Calculated properties

Crystal & Space group & System & Method & Remark & Result \\
\hline
a-SiO$_2$ with 4.1 surface OH sites per nm² & - & band of the O-H stretch of hydrogen-bonded OH bonded to Si (the 2nd highest in wavenumber of 3 such; one mode per cell) at the reacting site after the step O-H* + SiMe3(OMe) → O-SiMe2(OMe)* + CH4, cell covering 1.5 square nanometres & r²SCAN+rVV10 & such values missed their lab check in r2SCAN+rVV10; one small patch, and a learned potential made the glass; the product may have lower forms; rough for a hydrogen-bonded group & anharmonic wavenumber estimated from a Morse potential 3112 cm⁻¹ \\
rhombohedral Pb$_2$ZrTiO$_6$ (PZT 50/50) & No. 160 & Pd$_{\mathrm{Ti}}$ center & DD-RSH-CAM & a further charge may be stable & highest stable charge state 0.00 e; lowest value of q among the stable charge states -4 e \\